Computed values

reaction H2SO4 + Ge(OH)3(OGe(OH)3) → S(O)2(OH)(OGe(OH)3) + Ge(OH)4 in water, undissociated molecules at 1 mol/L in pure water, no explicit solvent; ωB97M-V/C-PCM//B3LYP-D4 (remark: checked against only a few measurements); ΔG_rxn at 25 °C: 6.0 kJ/mol
amorphous InGaZnO_x (In/Ga/Zn molar ratio 1/4/1), Zn atom (bonded to 4 O at 1.97 to 2.02 Å), defect-free, quenched sample 2; DFT-r2SCAN (remark: such values missed their lab check; a learned potential made the glass); C_Q(⁶⁷Zn): 18.6 MHz; quadrupolar asymmetry: 0.59
Al-doped polar orthorhombic Hf0.5Zr0.5O2 (Pca2₁) with Al on 18.8% of cation sites and charge-compensating vacancies on 4.69% of O sites, stress-free, one quasi-random Hf13Zr13Al6O61 cell; r²SCAN+rVV10; ⟨ε^S⟩, static relative permittivity: 21.0; ε_aa(0) at fixed strain, a being the long axis: 19.5; static dielectric constant along b at fixed strain: 21.4; low-frequency dielectric constant along [001], the polar axis, at constant strain: 22.1
InP(100)-(2×2), ending in P dimers with one H each, etch step *In + *PH + HF(g) + HF(g) → *In-F + *PH-H + HF(g) (HF splitting its H-F bond over In and PH, with a second HF as the proton's relay), 1.39 nm² cell; RPBE//r²SCAN+rVV10 (remark: not checked against measurements); combined adsorption energy of the two reactant molecules before reaction (negative = exothermic): -0.53 eV; overall reaction energy, separated reactants to separated products: -0.26 eV; ΔE from separated reactants to adsorbed products, prior to desorption: -0.45 eV; product desorption energy: 0.19 eV